r2SCAN run on rhombohedral aluminum(III) oxide [R-3c, no. 167], brittle cleavage on a (01-12) plane containing an interstitial hydrogen layer, corundum-type structure, 8.2 H per nm² or 2 per primitive cell of the plane, neutral cell, cut between atomic planes 1.35 Å apart, with O outermost on both sides (remark: on a k-mesh that may miss the band edges) finished: calculated bandgap at a rigid opening displacement of 2.2 Å = 3.43 eV
r2SCAN run on gallium zinc oxide (amorphous, 1 Ga per 2 Zn), 12 O atoms (those within 4 Å of the defect) at an O vacancy (charge 0; the missing O was bonded to 2 Ga and 1 Zn; nearest metals Ga at 1.6 Å, Ga at 1.6 Å, Zn at 2.9 Å, Zn at 3.4 Å and Zn at 3.4 Å) (remark: not checked against measurements; a learned potential made the glass; includes a lasting rearrangement of the glass) finished: initial-state contribution to the mean oxygen 1s binding-energy shift from the same atoms in the absence of the defect = -0.22 eV
r2SCAN+rVV10 + harmonic transition-state theory on rescaled rev-vdW-DF2 geometries and vibrations run on outward diffusion of H at the stepped Ru(10-15) surface, 1.0 H atoms/nm², from its most stable site up to 2.15 Å deep to that on the surface, no tunneling finished: base-10 logarithm of the rate constant in s⁻¹ at 200 °C = 9.7, base-10 logarithm of the rate constant in s⁻¹ at 300 °C = 10.3, base-10 logarithm of the rate constant in s⁻¹ at 400 °C = 10.7
PBE0-D3(BJ)//ωB97X-D3(BJ) run on the gas-phase dissociation TiClI → TiI + Cl (remark: not checked against measurements) finished: dissociation energy at 0 K = 4.93 eV
r2SCAN+rVV10 run on fluorinated silica glass (SiOF) at 7 at.% F (simulated as Si₃₆F₈O₆₈), reaction Si-F + HCl → Si-Cl + HF of one molecule with one Si-F bond, at one 1.58 Å bond picked as typical, with the attacked Si bonded to F at 1.58, O at 1.60, O at 1.60 and O at 1.63 Å, and the leaving F to 1 Si, at the transition state (remark: the glass is a bond-switching model) finished: q_Bader(attacked Si) = 3.22 e, leaving F Bader charge = -0.78 e, q_Bader(Cl of the molecule) = -0.57 e, Bader charge on the transferred H atom = 0.58 e
r2SCAN+rVV10 run on 8-formula-unit CaTiO₃ perovskite supercell with 2 La substituted for Ca and 2 Ga for Ti, one quasi-random cell, stress-free (remark: not checked against measurements; the perovskite cell's tilts and polarity may come from its cation order) finished: energy measured from the phase-separated perovskites 0.75 CaTiO₃ + 0.25 LaGaO₃ = 31.9 meV per formula unit
r2SCAN with a full core hole run on amorphous-phase InGaZnO₄, O atom (neighbours Ga at 1.84 Å (which has 4 O), In at 2.11 Å (5 O), In at 2.14 Å (5 O)), defect-free, quenched sample 3, 1 eV broadening, energy scale calibrated to ZnO's measured peak (remark: not checked against measurements; a learned potential made the glass) finished: σ_peak (O K-edge absorption, 1st of 3 peaks) = 0.69 Mb, O K-edge absorption cross section at the 2nd of 3 peaks = 0.90 Mb, O K-edge absorption cross section at the 3rd of 3 peaks = 0.49 Mb
PBE0-D3(BJ)//ωB97X-D3(BJ) run on capture of a free electron by vapor-phase Fe(CO)(NO)₂ with dissociation to Fe(NO)₂⁻ + CO (remark: not checked against measurements) finished: 0 K thermochemical limit for the reaction = 0.18 eV
HISS run on 4H-carborundum [P6₃mc, no. 186], Cl_C-V_C, on the hexagonal site of C and the hexagonal site of C, net spin 0 μB at charge +1 and 1 μB at charge 0 (remark: the carrier changes its orbital on the way; from an extrapolated curve; such barriers missed their lab check, and real ones can be far lower) finished: classical barrier for electron capture at charge state +1 (configuration-coordinate diagram) = 0.01 eV, classical thermal barrier for hole capture from the 1D configuration-coordinate model, starting charge state 0 = 2.42 eV
LAK on r2SCAN geometries run on amorphous-phase In₂O₃, In atom (bonded to 6 O; 3.78 Å from the defect) at an O vacancy holding two H (charge +2; as one H on metal and a hydroxyl; the missing O was bonded to 4 In; nearest metals In at 2.0 Å, In at 2.1 Å, In at 2.7 Å, In at 2.8 Å and In at 3.8 Å) (remark: such values missed their lab check, which had only other elements; a learned potential made the glass) finished: ¹¹⁵In C_Q = 154 MHz
HSE06 ΔSCF on r2SCAN geometries run on amorphous In-Ga oxide (In:Ga = 1:1), defect-free, quenched sample 4 (remark: such values missed their lab check; a learned potential made the glass) finished: shift of the mean ΔBE (O 1s − In 3d) from its value in crystalline In₂O₃ = 0.07 eV, shift in mean XPS binding energy difference (O 1s − Ga 2p), referenced to crystalline β-phase Ga₂O₃ = -0.27 eV
r2SCAN ΔSCF on r2SCAN+rVV10 geometries run on α-cristobalite SiO₂(101) with 4.9 Q³ silanols/nm², C atom (in C8H14HfNO; bonded to 3 H and N; one of 2 alike) of the adsorbed product of the step O-Hf(C5H5)(NMe2)2* + MeOH → O-Hf(C5H5)(NMe2)(OMe)* + HNMe2 (earlier: HfCp(NMe2)3 binds at O-H and loses NMe2 as HNMe2), coverage 0.61 per nm² (remark: its lab check passed, but had no case like this; the product may have lower forms) finished: carbon 1s ionisation energy referred to the adsorbate-free surface's vacuum level after calibration against a single measured line = 290.89 eV